DFT results

the reaction BH2N(C(CH3)(NCH3))(CH3)* → BHN(C(CH3)(NCH3))(CH3)* + H* on Ru(10-11)
functional: harmonic transition-state theory on RPBE//rev-vdW-DF2
remark: a lower, chelated state may have been missed
decadic logarithm of the forward rate coefficient in s⁻¹ at 200 °C: 12.1
decadic logarithm of the forward rate coefficient in s⁻¹ at 300 °C: 12.3
decadic logarithm of the forward rate coefficient in s⁻¹ at 400 °C: 12.5

HCOOH(ads) → CHOH(ads) + O(ads) on Ir(111) at a CH2CHCH2 precoverage of 2.9 nm⁻², surface cell area 1.03 nm²
functional: harmonic transition-state theory on optB88-vdW//rev-vdW-DF2
remark: the same calculation in rev-vdW-DF2 missed its lab check on clean surfaces' barriers
decadic logarithm of the forward rate coefficient in s⁻¹ at 200 °C: 1.3
decadic logarithm of the forward rate coefficient in s⁻¹ at 300 °C: 3.1
decadic logarithm of the forward rate coefficient in s⁻¹ at 400 °C: 4.4
log10(k_rev/s⁻¹) at 300 °C, per site at unit coverages: 6.2

CH3OH* dissociating to CH3* + OH* on Rh(211) carrying 1.7 preadsorbed (EtCp) per square nanometre, surface cell area 1.78 nm²
functional: harmonic transition-state theory on rev-vdW-DF2
remark: this method missed its lab check on clean surfaces' barriers; a lower path, on which other bonds change too, may exist
decadic logarithm of the forward rate coefficient in s⁻¹ at 200 °C: -2.6
decadic logarithm of the forward rate coefficient in s⁻¹ at 300 °C: 0.1
decadic logarithm of the forward rate coefficient in s⁻¹ at 400 °C: 2.0
log10(k_rev/s⁻¹) at 300 °C, per site at unit coverages: -8.6
log10(reaction probability per collision from the gas) at 300 °C, site blocking by the layer ignored: -9.6

HCHO(ads) → HCO(ads) + H(ads) on Mo(110) at a N(CH3)2 precoverage of 4.5 nm⁻², surface cell area 1.12 nm²
functional: harmonic transition-state theory on optB88-vdW//rev-vdW-DF2
remark: the same calculation in rev-vdW-DF2 missed its lab check on clean surfaces' barriers; the layer rearranges into a higher form than its reference, and a lower one may exist
decadic logarithm of the forward rate coefficient in s⁻¹ at 200 °C: 7.8
decadic logarithm of the forward rate coefficient in s⁻¹ at 300 °C: 8.8
decadic logarithm of the forward rate coefficient in s⁻¹ at 400 °C: 9.4
log10(k_rev/s⁻¹) at 300 °C, per site at unit coverages: 4.6

bond scission in Co(CO)3(NO)* to give Co(CO)3* and NO* on Si-terminated CoSi2(111) with a pre-existing Co adlayer of 5.4 atoms per nm², surface cell area 1.12 nm²
functional: harmonic transition-state theory on r²SCAN+rVV10//rev-vdW-DF2
remark: the same calculation in rev-vdW-DF2 missed its lab check on clean surfaces' barriers; may include the slab's own magnetism; an adsorbed state may be short-lived; it may split as it lands; may be too fast, as any rise to the separated fragments isn't counted
decadic logarithm of the forward rate coefficient in s⁻¹ at 200 °C: 6.3
decadic logarithm of the forward rate coefficient in s⁻¹ at 300 °C: 7.6
decadic logarithm of the forward rate coefficient in s⁻¹ at 400 °C: 8.4